Calculated properties

## PbBiO2Br [Amm2]
r²SCAN results
volume per atom: 22.9 Å^3/atom